{"compound": "wurtzite AlN with Si on 18.8% of the cation sites and compensating vacancies on 6.25% of the cation sites", "system": "stress-free, one quasi-random Al36Si9N48 cell", "method": "r2SCAN+rVV10", "remark": "this method missed its lab check", "electromechanical coupling kt² [%]": 7.0}
{"compound": "Lu-substituted wurtzite GaN (4.17% cation-site substitution)", "system": "fully relaxed, single Ga₄₆Lu₂N₄₈ SQS", "method": "LDA", "remark": "not checked against measurements", "electromechanical coupling kt² [%]": 2.1}
{"compound": "wurtzite AlN with Ca on 16.7% of the cation sites and Ti on 16.7% of the cation sites", "system": "(0001) film at 0% biaxial strain, one quasi-random Al32Ca8Ti8N48 cell", "method": "r2SCAN+rVV10", "remark": "this method missed its lab check", "electromechanical coupling kt² [%]": 7.5}
{"compound": "wurtzite AlN with Ca on 4.17% of the cation sites and Si on 4.17% of the cation sites", "system": "stress-free, one quasi-random Al44Ca2Si2N48 cell", "method": "PBEsol", "remark": "the same calculation in r2SCAN+rVV10 missed its lab check", "electromechanical coupling kt² [%]": 7.5}